Relaxed structures from a DFT study of Si on C's site near the interface of nitrided SiO2 on 4H-SiC(11-20)

They can include metastable forms and reference structures, such as a clean host or a free molecule. Learned potentials proposed many of the starting structures, and made any amorphous part.

A periodic cell (C67H4N12O60Si108, charge +2), relaxed in HSE06:
251
Lattice="10.6618 0 0 0 10.0772 0 0.2082 1.0451 27.3764" pbc="T T T"
Si 2.632 0.164 0.58
C 2.726 2.124 0.577
Si 0.957 2.88 0.635
Si 9.976 5.386 0.649
Si 8.019 0.397 0.707
Si 6.208 7.816 0.694
C 6.302 9.686 0.696
Si 6.262 2.837 0.775
Si 4.609 5.286 0.764
Si 0.948 7.842 0.762
N 7.841 2.142 0.916
N 0.898 4.641 0.862
N 6.207 4.594 0.902
N 4.637 7.018 0.926
N 10.03 7.13 0.905
N 1.012 9.6 0.858
C 0.038 2.124 2.126
C 8.946 4.657 2.082
Si 7.214 5.284 2.144
C 7.218 7.166 2.138
C 3.624 9.647 2.112
C 8.964 9.698 2.147
Si 0.072 0.237 2.154
Si 5.382 0.252 2.19
C 5.348 2.136 2.249
Si 3.584 2.705 2.209
Si 8.912 2.768 2.159
Si 1.801 5.284 2.219
C 1.88 7.156 2.234
Si 3.643 7.766 2.183
Si 8.991 7.799 2.163
C 3.576 4.621 2.284
Si 4.714 5.415 3.576
Si 2.696 0.152 3.676
Si 8.088 0.249 3.722
C 2.661 2.031 3.691
C 8.075 2.149 3.744
Si 0.897 2.729 3.718
C 0.861 4.633 3.721
C 6.368 4.652 3.73
Si 9.771 5.276 3.691
C 4.553 7.237 3.745
C 9.815 7.174 3.743
Si 0.927 7.808 3.738
Si 6.343 7.824 3.713
C 0.914 9.678 3.732
C 6.31 9.688 3.713
Si 6.284 2.739 3.752
Si 0.054 0.232 5.283
C 0.044 2.125 5.275
C 5.429 2.054 5.284
Si 3.601 2.393 5.271
Si 8.935 2.755 5.288
Si 3.528 4.554 5.257
C 8.937 4.646 5.273
Si 7.196 5.296 5.283
Si 1.529 5.376 5.302
C 1.789 7.227 5.292
C 7.177 7.181 5.272
Si 3.604 7.783 5.287
Si 8.953 7.801 5.283
C 3.612 9.669 5.265
C 8.944 9.686 5.275
Si 5.433 10.257 5.267
C 8.052 2.134 6.829
Si 0.918 2.736 6.821
Si 6.274 2.724 6.827
C 6.322 4.634 6.829
Si 9.773 5.274 6.848
C 9.817 7.165 6.825
Si 0.915 7.814 6.839
Si 6.321 7.822 6.819
C 0.919 9.678 6.837
C 6.293 9.68 6.821
Si 2.694 10.254 6.845
Si 8.068 10.318 6.822
C 2.683 2.05 6.854
C 0.856 4.634 6.866
C 4.528 7.22 6.856
Si 4.699 5.421 7.065
C 5.377 2.125 8.349
C 3.578 4.622 8.303
C 1.832 7.174 8.347
C 10.704 2.127 8.362
Si 3.601 2.712 8.36
Si 8.929 2.743 8.381
C 8.927 4.632 8.383
Si 1.793 5.29 8.358
Si 7.197 5.281 8.407
C 7.172 7.164 8.351
Si 3.596 7.812 8.399
Si 8.948 7.798 8.367
C 3.608 9.676 8.372
C 8.939 9.683 8.361
Si 5.388 10.306 8.356
Si 10.71 10.315 8.388
C 2.708 2.131 9.906
C 8.034 2.126 9.909
Si 0.926 2.746 9.906
Si 6.261 2.745 9.897
C 0.938 4.637 9.892
C 6.262 4.641 9.892
Si 4.512 5.288 9.935
Si 9.823 5.271 9.917
C 4.507 7.166 9.903
C 9.838 7.164 9.886
Si 0.949 7.793 9.9
Si 6.287 7.799 9.892
C 0.942 9.68 9.922
C 6.273 9.681 9.878
Si 2.714 10.31 9.922
Si 8.052 10.311 9.908
C 5.374 2.139 11.414
C 10.698 2.122 11.431
C 3.602 4.641 11.416
C 8.919 4.632 11.442
Si 1.82 5.265 11.433
C 1.847 7.168 11.405
C 7.176 7.174 11.406
Si 8.963 7.795 11.429
C 8.937 9.685 11.436
Si 5.395 10.315 11.42
Si 3.586 2.746 11.46
Si 8.914 2.736 11.468
Si 7.151 5.281 11.45
Si 3.622 7.794 11.462
C 3.608 9.689 11.451
Si 10.713 10.302 11.485
C 9.887 7.163 12.944
C 6.292 9.684 12.945
C 2.659 2.137 13.026
C 8.014 2.119 13.031
Si 0.883 2.712 13.007
Si 6.247 2.76 12.977
C 0.923 4.617 12.962
C 6.261 4.652 13.004
Si 4.484 5.288 12.999
Si 9.838 5.278 12.961
C 4.551 7.166 13.004
Si 0.991 7.785 12.969
Si 6.318 7.792 12.973
Si 2.7 10.33 13.007
Si 8.069 10.292 13.013
C 0.946 9.672 13.071
N 5.214 2.131 14.234
N 2.015 7.097 14.213
N 10.565 1.995 14.304
N 3.481 4.616 14.277
N 7.326 7.128 14.251
N 9.011 9.57 14.332
Si 1.874 5.368 14.399
Si 8.934 7.81 14.428
Si 5.345 10.448 14.372
Si 8.989 2.761 14.534
Si 3.639 2.864 14.465
C 8.995 4.662 14.535
Si 7.24 5.374 14.464
Si 3.584 7.817 14.479
C 3.646 9.681 14.472
Si 10.595 10.323 14.57
H 3.14 10.034 15.38
O 6.348 10.111 15.573
O 0.911 5.152 15.704
O 9.644 7.104 15.725
H 8.408 2.261 15.795
O 6.448 4.926 15.788
Si 9.976 5.498 15.914
O 4.171 7.307 15.892
O 3.14 2.522 15.981
O 0.439 9.897 16.073
O 4.15 4.669 17.095
Si 5.728 5.04 17.218
Si 6.38 10.006 17.162
Si 3.33 3.316 17.409
O 9.534 5.056 17.395
Si 4.624 7.583 17.422
O 5.114 9.11 17.592
O 7.75 9.32 17.594
O 5.829 6.556 17.744
Si 0.528 9.963 17.717
O 6.395 1.405 17.756
O 0.406 1.435 18.115
O 1.895 3.568 18.066
O 6.401 3.988 18.226
O 1.942 9.406 18.26
O 3.413 7.316 18.446
O 4.217 2.501 18.493
O 10.061 9.148 18.55
Si 5.824 2.559 18.702
Si 0.938 2.658 19.004
Si 9.861 5.012 18.98
Si 8.515 9.277 19.01
O 0.424 6.024 19.309
Si 2.735 8.482 19.334
O 10.304 3.524 19.415
O 7.892 8.017 19.799
O 8.605 5.483 19.89
O 8.255 10.584 19.937
O 3.938 9.28 20.052
O 6.302 2.325 20.207
O 1.796 2.172 20.277
O 1.78 7.882 20.494
Si 0.655 6.762 20.734
Si 8.429 6.85 20.76
Si 7.196 1.2 20.951
O 9.897 7.371 21.232
O 6.133 10.146 21.441
Si 4.554 9.769 21.455
Si 2.35 1.83 21.736
O 3.732 1.025 21.811
O 1.034 5.683 21.888
O 7.461 6.61 22.024
O 8.037 1.956 22.115
O 1.178 0.973 22.471
O 4.302 8.59 22.535
O 2.667 3.151 22.625
O 9.666 4.11 22.648
Si 8.311 3.268 23.027
O 6.991 4.211 22.952
Si 0.176 5.138 23.146
Si 6.839 5.79 23.281
O 5.309 6.309 23.562
Si 4.945 7.885 23.824
O 10.197 6.357 23.969
O 6.396 8.533 24.055
Si 1.024 10.84 24.059
Si 2.312 3.38 24.178
O 1.19 4.517 24.235
O 10.141 10.717 24.444
O 1.894 9.577 24.532
O 8.571 2.774 24.559
O 7.696 5.985 24.66
O 1.665 2.044 24.821
O 3.581 3.756 25.102
Si 9.107 6.652 25.09
O 4.019 8.226 25.132
O 8.894 8.25 25.064
O 7.565 10.51 25.051
Si 8.896 1.33 25.18
Si 7.438 8.921 25.187
Si 2.856 9.169 25.749
Si 4.03 3.979 26.618
O 9.557 6.122 26.567
O 6.903 8.384 26.62
O 3.396 10.485 26.616
O 9.177 1.335 26.776
O 5.583 3.476 26.837
H 0.427 3.624 26.776
O 1.92 8.366 26.81
O 4.072 5.604 26.902
H 5.974 11.073 27.178

A periodic cell (C67H4N12O60Si108, charge +1, net moment 1 μB), relaxed in HSE06:
251
Lattice="10.6618 0 0 0 10.0772 0 0.2082 1.0451 27.3764" pbc="T T T"
C 2.724 2.138 0.534
Si 2.629 0.181 0.565
Si 0.95 2.885 0.616
Si 8.015 0.403 0.711
Si 4.591 5.285 0.675
Si 9.959 5.394 0.65
Si 6.205 7.822 0.689
C 6.303 9.693 0.692
Si 6.263 2.85 0.766
N 0.876 4.646 0.834
Si 0.94 7.852 0.754
N 1.007 9.61 0.845
N 7.845 2.149 0.91
N 6.21 4.604 0.868
N 4.634 7.032 0.878
N 10.021 7.139 0.897
C 0.037 2.129 2.118
C 3.578 4.643 2.104
C 8.941 4.665 2.085
Si 7.187 5.286 2.144
C 7.213 7.171 2.131
C 3.619 9.661 2.089
C 8.963 9.704 2.147
Si 0.072 0.241 2.152
Si 5.378 0.265 2.185
C 5.343 2.149 2.236
Si 3.58 2.736 2.166
Si 8.909 2.774 2.159
Si 1.82 5.286 2.163
C 1.881 7.162 2.21
Si 3.651 7.776 2.156
Si 8.984 7.804 2.162
Si 4.601 5.38 3.501
Si 2.707 0.166 3.664
Si 8.079 0.256 3.723
C 2.666 2.045 3.666
C 8.068 2.158 3.743
Si 0.906 2.727 3.706
Si 6.27 2.762 3.745
C 0.901 4.636 3.707
C 6.336 4.664 3.714
Si 9.775 5.284 3.69
C 4.539 7.24 3.709
C 9.821 7.179 3.74
Si 0.94 7.805 3.723
Si 6.323 7.819 3.705
C 0.923 9.678 3.728
C 6.302 9.696 3.711
Si 0.059 0.233 5.28
C 0.049 2.131 5.271
C 5.413 2.087 5.283
Si 3.565 2.437 5.26
Si 8.933 2.761 5.287
Si 3.646 4.602 5.28
C 8.934 4.655 5.269
Si 7.156 5.298 5.283
Si 1.527 5.371 5.282
C 1.809 7.203 5.284
C 7.167 7.188 5.27
Si 3.637 7.779 5.284
Si 8.946 7.803 5.282
C 3.612 9.676 5.258
C 8.945 9.691 5.273
Si 5.424 10.276 5.268
C 8.051 2.144 6.829
Si 0.93 2.732 6.823
Si 6.268 2.755 6.832
Si 9.784 5.282 6.842
C 9.826 7.17 6.824
Si 0.933 7.808 6.847
Si 6.304 7.822 6.829
C 0.931 9.678 6.832
C 6.292 9.694 6.821
Si 2.709 10.267 6.847
Si 8.065 10.327 6.822
C 2.691 2.064 6.86
C 0.909 4.636 6.857
C 6.32 4.653 6.854
C 4.524 7.239 6.871
Si 4.599 5.385 7.068
C 5.38 2.14 8.358
C 10.71 2.133 8.365
Si 3.605 2.751 8.384
Si 8.935 2.753 8.381
C 8.945 4.642 8.385
Si 1.831 5.29 8.39
Si 7.188 5.286 8.4
C 1.843 7.18 8.357
C 7.178 7.176 8.358
Si 3.618 7.823 8.404
Si 8.949 7.803 8.371
C 3.612 9.692 8.383
C 8.945 9.691 8.362
Si 5.391 10.322 8.359
Si 10.718 10.318 8.387
C 3.604 4.649 8.453
C 2.711 2.14 9.925
C 8.041 2.137 9.913
Si 0.933 2.756 9.914
Si 6.266 2.765 9.902
C 0.942 4.646 9.91
C 6.274 4.654 9.915
Si 9.832 5.279 9.923
C 4.514 7.177 9.923
C 9.845 7.173 9.892
Si 0.958 7.799 9.905
Si 6.29 7.804 9.899
C 0.949 9.687 9.927
C 6.279 9.692 9.883
Si 2.722 10.324 9.929
Si 8.056 10.321 9.908
Si 4.498 5.281 9.97
C 10.703 2.131 11.441
C 5.38 2.15 11.424
Si 1.836 5.27 11.45
C 1.855 7.176 11.416
C 7.183 7.185 11.418
Si 8.969 7.803 11.433
C 8.942 9.694 11.441
Si 5.4 10.327 11.422
Si 8.92 2.747 11.47
Si 3.592 2.766 11.478
C 8.926 4.643 11.453
C 3.619 4.656 11.478
Si 7.155 5.289 11.457
Si 3.634 7.803 11.469
C 3.613 9.7 11.463
Si 10.718 10.311 11.485
C 2.664 2.147 13.046
C 8.019 2.129 13.038
Si 0.889 2.722 13.015
Si 6.251 2.774 12.983
C 0.93 4.626 12.981
C 6.267 4.664 13.024
Si 4.482 5.293 13.027
Si 9.846 5.286 12.967
C 4.559 7.176 13.023
C 9.895 7.173 12.953
Si 0.999 7.792 12.974
Si 6.324 7.801 12.979
C 6.296 9.695 12.952
Si 2.706 10.341 13.013
Si 8.072 10.302 13.013
C 0.952 9.68 13.076
N 5.219 2.144 14.246
N 2.021 7.107 14.228
N 10.57 2.004 14.315
N 3.488 4.627 14.325
N 7.332 7.14 14.264
N 9.014 9.58 14.338
Si 1.882 5.375 14.415
Si 8.94 7.82 14.431
Si 5.348 10.461 14.373
Si 8.993 2.77 14.536
Si 3.643 2.876 14.48
C 9 4.672 14.545
Si 7.247 5.385 14.471
Si 3.59 7.828 14.485
C 3.651 9.692 14.482
Si 10.598 10.332 14.565
H 3.145 10.049 15.388
O 6.347 10.126 15.582
O 0.916 5.166 15.723
O 9.646 7.115 15.735
H 8.413 2.273 15.8
O 6.462 4.946 15.808
Si 9.98 5.509 15.917
O 4.176 7.324 15.906
O 3.158 2.52 16.004
O 0.442 9.899 16.073
O 4.159 4.682 17.121
Si 5.736 5.056 17.231
Si 6.384 10.022 17.166
Si 3.341 3.325 17.42
O 9.539 5.069 17.404
Si 4.63 7.599 17.431
O 5.125 9.124 17.611
O 7.757 9.341 17.596
Si 0.527 9.977 17.709
O 6.4 1.419 17.77
O 5.83 6.571 17.766
O 0.392 1.451 18.098
O 1.903 3.577 18.076
O 6.41 4.005 18.242
O 1.942 9.431 18.264
O 4.225 2.517 18.516
O 3.415 7.338 18.456
O 10.068 9.162 18.556
Si 5.832 2.575 18.714
Si 0.938 2.662 18.996
Si 9.872 5.025 18.984
Si 8.52 9.289 19.011
O 0.433 6.039 19.316
Si 2.735 8.507 19.337
O 10.315 3.536 19.423
O 7.897 8.025 19.793
O 8.617 5.493 19.899
O 8.259 10.59 19.947
O 3.936 9.309 20.053
O 6.313 2.341 20.218
O 1.794 2.142 20.258
O 1.781 7.905 20.497
Si 0.659 6.782 20.739
Si 8.435 6.863 20.761
Si 7.202 1.212 20.96
O 9.9 7.391 21.233
O 6.133 10.163 21.447
Si 4.554 9.782 21.46
Si 2.334 1.82 21.726
O 3.726 1.031 21.83
O 1.039 5.707 21.895
O 7.462 6.627 22.019
O 8.051 1.967 22.119
O 1.161 0.959 22.453
O 4.305 8.588 22.521
O 2.629 3.156 22.596
O 9.688 4.113 22.657
O 7.006 4.225 22.935
Si 8.325 3.281 23.031
Si 0.191 5.151 23.158
Si 6.839 5.801 23.274
O 5.306 6.313 23.545
Si 4.937 7.887 23.82
O 10.197 6.362 23.975
Si 1.005 10.839 24.044
O 6.386 8.538 24.052
Si 2.313 3.376 24.162
O 1.222 4.544 24.237
O 10.121 10.721 24.426
O 1.882 9.582 24.516
O 8.571 2.788 24.563
O 7.692 5.995 24.65
O 1.634 2.053 24.793
O 8.888 8.264 25.032
O 7.554 10.524 25.025
O 3.612 3.695 25.055
Si 9.099 6.666 25.09
O 4.001 8.234 25.113
Si 8.886 1.337 25.179
Si 7.434 8.934 25.179
Si 2.842 9.178 25.74
Si 4.053 3.981 26.57
O 9.534 6.139 26.564
O 6.922 8.399 26.614
O 3.381 10.497 26.592
O 4.148 5.615 26.74
O 9.167 1.329 26.77
O 5.595 3.457 26.826
H 0.404 3.619 26.768
O 1.901 8.375 26.791
H 5.975 11.084 27.177

A periodic cell (C67H4N12O60Si108), relaxed in HSE06:
251
Lattice="10.6618 0 0 0 10.0772 0 0.2082 1.0451 27.3764" pbc="T T T"
C 2.725 2.136 0.541
Si 2.63 0.179 0.581
Si 0.952 2.888 0.626
Si 8.011 0.402 0.722
Si 4.585 5.282 0.694
Si 9.963 5.391 0.66
Si 6.199 7.818 0.699
C 6.301 9.69 0.696
Si 6.261 2.849 0.775
N 0.882 4.648 0.83
Si 0.94 7.848 0.77
N 1.007 9.609 0.847
N 7.844 2.147 0.907
N 6.205 4.602 0.867
N 4.627 7.032 0.876
N 10.019 7.139 0.896
C 0.039 2.13 2.118
C 3.578 4.641 2.118
C 8.934 4.665 2.074
Si 7.189 5.279 2.146
C 7.211 7.167 2.13
C 3.62 9.656 2.096
C 8.964 9.703 2.147
Si 0.073 0.245 2.159
Si 5.377 0.261 2.195
C 5.345 2.145 2.241
Si 3.581 2.738 2.181
Si 8.912 2.777 2.16
Si 1.813 5.28 2.186
C 1.878 7.16 2.219
Si 3.65 7.766 2.17
Si 8.981 7.801 2.168
Si 4.614 5.355 3.535
Si 2.706 0.171 3.675
Si 8.08 0.254 3.727
C 2.67 2.049 3.675
C 8.074 2.154 3.742
Si 0.91 2.745 3.711
C 0.864 4.644 3.699
C 6.352 4.66 3.707
Si 9.775 5.279 3.687
C 4.54 7.229 3.715
C 9.813 7.18 3.739
Si 0.932 7.807 3.74
Si 6.318 7.811 3.709
C 0.919 9.684 3.727
C 6.305 9.688 3.712
Si 6.278 2.761 3.753
Si 0.06 0.238 5.281
C 0.051 2.134 5.272
C 5.429 2.067 5.285
Si 3.599 2.464 5.263
Si 8.939 2.765 5.287
Si 3.602 4.616 5.283
C 8.931 4.654 5.27
Si 7.162 5.289 5.285
Si 1.578 5.353 5.278
C 1.792 7.224 5.285
C 7.166 7.183 5.272
Si 3.619 7.766 5.285
Si 8.943 7.798 5.283
C 3.615 9.671 5.259
C 8.946 9.69 5.275
Si 5.427 10.271 5.269
C 8.058 2.14 6.832
Si 0.935 2.75 6.819
Si 6.277 2.755 6.827
Si 9.788 5.276 6.846
C 9.819 7.171 6.826
Si 0.927 7.81 6.831
Si 6.299 7.813 6.828
C 0.929 9.683 6.836
C 6.296 9.685 6.824
Si 2.709 10.271 6.839
Si 8.066 10.325 6.82
C 2.696 2.067 6.857
C 0.876 4.644 6.864
C 6.34 4.65 6.866
C 4.525 7.227 6.867
Si 4.615 5.357 7.036
C 5.383 2.137 8.357
C 10.714 2.134 8.366
Si 3.606 2.752 8.374
Si 8.939 2.757 8.378
C 3.606 4.648 8.445
C 8.941 4.643 8.395
Si 1.827 5.285 8.369
Si 7.194 5.278 8.397
C 1.841 7.179 8.352
C 7.178 7.172 8.361
Si 3.618 7.813 8.391
Si 8.947 7.801 8.365
C 3.613 9.687 8.38
C 8.946 9.689 8.364
Si 5.391 10.319 8.352
Si 10.719 10.322 8.381
C 2.714 2.137 9.924
C 8.042 2.134 9.914
Si 0.935 2.756 9.907
Si 6.266 2.763 9.896
C 0.946 4.645 9.909
C 6.272 4.652 9.917
Si 9.835 5.275 9.916
C 4.513 7.174 9.922
C 9.846 7.171 9.892
Si 0.96 7.796 9.893
Si 6.289 7.8 9.892
C 0.95 9.685 9.926
C 6.279 9.689 9.883
Si 2.724 10.321 9.919
Si 8.056 10.319 9.902
Si 4.496 5.277 9.956
C 5.381 2.148 11.424
C 10.704 2.129 11.441
Si 1.838 5.268 11.44
Si 7.155 5.286 11.449
C 1.856 7.175 11.415
C 7.184 7.183 11.417
Si 8.97 7.8 11.425
C 8.943 9.692 11.44
Si 5.4 10.324 11.415
Si 8.921 2.746 11.464
Si 3.592 2.764 11.469
C 8.927 4.641 11.454
C 3.62 4.655 11.476
Si 3.634 7.801 11.459
C 3.614 9.698 11.461
Si 10.72 10.309 11.477
C 2.664 2.144 13.044
C 8.019 2.127 13.038
Si 0.889 2.72 13.008
Si 6.251 2.772 12.977
C 0.931 4.624 12.979
C 6.268 4.662 13.024
Si 4.483 5.29 13.019
Si 9.847 5.284 12.959
C 4.56 7.173 13.021
C 9.896 7.171 12.951
Si 1.001 7.789 12.967
Si 6.325 7.798 12.973
C 6.297 9.693 12.951
Si 2.707 10.339 13.005
Si 8.074 10.3 13.006
C 0.953 9.678 13.075
N 5.22 2.143 14.248
N 2.02 7.106 14.228
N 10.572 2.003 14.316
N 3.489 4.626 14.326
N 7.332 7.139 14.265
N 9.014 9.578 14.339
Si 1.883 5.373 14.408
Si 8.942 7.817 14.424
Si 5.347 10.46 14.365
Si 8.993 2.767 14.529
Si 3.642 2.874 14.471
C 9.001 4.671 14.543
Si 7.248 5.384 14.464
Si 3.591 7.826 14.476
C 3.651 9.69 14.478
Si 10.598 10.331 14.557
H 3.144 10.047 15.383
O 6.341 10.125 15.582
O 0.918 5.167 15.723
O 9.645 7.115 15.735
H 8.417 2.275 15.798
O 6.467 4.949 15.809
Si 9.981 5.508 15.907
O 4.174 7.327 15.906
O 3.157 2.521 16.001
O 0.44 9.905 16.075
O 4.158 4.684 17.123
Si 5.737 5.058 17.225
Si 6.381 10.023 17.163
Si 3.34 3.326 17.413
O 9.542 5.072 17.4
Si 4.628 7.6 17.427
O 5.125 9.123 17.617
O 7.755 9.342 17.598
Si 0.526 9.98 17.707
O 6.4 1.417 17.773
O 5.827 6.571 17.768
O 0.397 1.452 18.11
O 1.905 3.579 18.078
O 6.408 4.006 18.241
O 1.94 9.431 18.267
O 4.222 2.517 18.511
O 3.415 7.339 18.457
O 10.065 9.167 18.558
Si 5.829 2.576 18.71
Si 0.941 2.667 19.001
Si 9.873 5.03 18.977
Si 8.518 9.294 19.011
O 0.434 6.042 19.314
Si 2.735 8.507 19.337
O 10.316 3.542 19.422
O 7.896 8.031 19.796
O 8.618 5.499 19.894
O 8.257 10.596 19.947
O 3.935 9.309 20.055
O 6.308 2.344 20.216
O 1.793 2.158 20.269
O 1.783 7.904 20.499
Si 0.659 6.782 20.739
Si 8.434 6.867 20.76
Si 7.199 1.218 20.959
O 9.9 7.396 21.228
O 6.131 10.166 21.445
Si 4.552 9.784 21.463
Si 2.334 1.828 21.737
O 3.728 1.037 21.823
O 1.034 5.706 21.892
O 7.461 6.627 22.016
O 8.047 1.975 22.115
O 1.166 0.962 22.459
O 4.305 8.592 22.523
O 2.635 3.159 22.608
O 9.684 4.116 22.655
O 7.003 4.23 22.934
Si 8.321 3.285 23.035
Si 0.187 5.155 23.16
Si 6.84 5.807 23.279
O 5.305 6.319 23.541
Si 4.935 7.892 23.828
O 10.191 6.37 23.966
O 6.386 8.54 24.051
Si 1.006 10.842 24.054
Si 2.315 3.382 24.176
O 1.219 4.548 24.235
O 10.119 10.729 24.423
O 1.883 9.587 24.521
O 8.568 2.79 24.562
O 7.697 5.999 24.648
O 1.63 2.059 24.796
O 8.884 8.269 25.026
O 7.551 10.527 25.009
O 3.611 3.704 25.064
Si 9.102 6.673 25.097
O 3.995 8.238 25.112
Si 8.882 1.339 25.185
Si 7.429 8.939 25.186
Si 2.839 9.182 25.756
Si 4.051 3.983 26.589
O 9.545 6.144 26.559
O 6.916 8.406 26.613
O 3.38 10.502 26.593
O 4.145 5.616 26.748
O 9.159 1.324 26.77
O 5.594 3.456 26.827
H 0.414 3.621 26.771
O 1.895 8.377 26.794
H 5.97 11.085 27.184
